Simulation summary

At the r2SCAN meta-GGA level, the (0001) surface of Y2Cu2S3 (R-3m) shows an electron work function of 3.38 eV.

According to r2SCAN meta-GGA, the (20-25) surface of Mn3Co2 (R-3m) has an electron work function of 3.80 eV.

At the r2SCAN meta-GGA level, a (221) slab of cubic Mn₃AlB (manganese aluminum boride) (Pm-3m, No. 221) shows an electron work function of 4.34 eV.

At the r2SCAN meta-GGA level, a (01-13) slab of trigonal Ti₅FeSb₆ (titanium iron antimonide) (P-3m1, No. 164) shows an electron work function of 4.04 eV.

According to GGA-PBEsol, monoclinic SrFeAlTiN₂(10-1) surface (P2₁/m, No. 11) has an electron work function of 2.74 eV.

At the r2SCAN meta-GGA level, the (105) surface of ZrFe2Ge2 (I4/mmm) shows an electron work function of 4.16 eV.

According to r2SCAN meta-GGA, the (01-12) surface of EuCuO2 (R-3m) has an electron work function of 4.23 eV.

According to GGA-PBEsol, the (11-1) surface of Mn2B5 (C2/m) (no spin) has an electron work function of 4.75 eV.

At the r2SCAN meta-GGA level, tetragonal intermetallic Co₅Ga₈(110) surface (P4/mmm, No. 123) shows an electron work function of 4.39 eV.

According to r2SCAN meta-GGA, the (20-21) surface of V2Mn3Ga (P-3m1) has an electron work function of 3.73 eV.

According to r2SCAN meta-GGA, a (10-12) slab of hexagonal Ti₃V₂N₅ (titanium vanadium nitride) (P6₃/mmc, No. 194) has an electron work function of 3.76 eV.

According to r2SCAN meta-GGA, a (100) slab of tetragonal Mn₄Ni₂Cu₂N (manganese nickel copper nitride) (I4/mmm, No. 139) has an electron work function of 4.24 eV.

According to r2SCAN meta-GGA, hexagonal chromium monosulfide(112) surface (P6₃/mmc, No. 194) has an electron work function of 4.29 eV.

At the r2SCAN meta-GGA level, the (219) surface of Fe6CoRh2 (I4/mmm) shows an electron work function of 4.22 eV.

At the r2SCAN meta-GGA level, a (110) slab of tetragonal NaMn₄N₄ (sodium manganese nitride) (I4/m, No. 87) shows an electron work function of 2.90 eV.

According to r2SCAN+rVV10, orthorhombic Ti₂MnNiGeSi(120) surface (Pmn2₁, No. 31) has an electron work function of 4.63 eV.

At the r2SCAN meta-GGA level, the (101) surface of YPaIr (Pnma) shows an electron work function of 3.31 eV.

According to r2SCAN meta-GGA, the (101) surface of Mn2CoGa (P4/mmm) has an electron work function of 4.22 eV.

According to r2SCAN meta-GGA, a (110) slab of cubic Ru₃Ge₇ (ruthenium germanide) (Im-3m, No. 229) has an electron work function of 4.52 eV.

At the r2SCAN meta-GGA level, the (21-31) surface of Pd15P2 (R-3) shows an electron work function of 4.86 eV.

According to r2SCAN meta-GGA, the (312) surface of Y5Ni2 (C2/c) (no spin) has an electron work function of 3.08 eV.

At the r2SCAN meta-GGA level, the (102) surface of FePd (P21/m) shows an electron work function of 4.61 eV.

At the r2SCAN meta-GGA level, orthorhombic intermetallic Fe₅Ir₇(061) surface (Cmmm, No. 65) shows an electron work function of 5.11 eV.

At the r2SCAN+rVV10 level, a (110) slab of tetragonal Sc₂BeC₂ (scandium beryllium carbide) (I4/mmm, No. 139) shows an electron work function of 4.05 eV.

At the GGA-PBEsol level, the (102) surface of CaNiN (P42/mmc) (no spin) shows an electron work function of 3.40 eV.

According to r2SCAN meta-GGA, the (011) surface of Mn2RhPt (Pmmm) has an electron work function of 4.25 eV.

According to r2SCAN meta-GGA, the (11-24) surface of TiTaB4 (P6/mmm) has an electron work function of 4.28 eV.

According to r2SCAN meta-GGA, tetragonal intermetallic Mn₂IrAl(112) surface (P4/mmm, No. 123) has an electron work function of 4.69 eV.

At the r2SCAN meta-GGA level, the (301) surface of Mn2NiAu (I4/mmm) shows an electron work function of 4.27 eV.

According to r2SCAN meta-GGA, the (101) surface of LaCoB4 (Pbam) has an electron work function of 3.46 eV.

At the r2SCAN meta-GGA level, ThCr2Si2-type SrCo₂Si₂(105) surface (treated as non-magnetic) shows an electron work function of 2.93 eV.

At the r2SCAN meta-GGA level, rhombohedral intermetallic Y₂Co₃Ru(21-31) surface (R-3m, No. 166) shows an electron work function of 3.25 eV.